With DFT-PBEsol, we obtain for LaRuCo2 (R3m) a lowest optical phonon at the zone centre (negative if imaginary) of 64.79 cm⁻¹.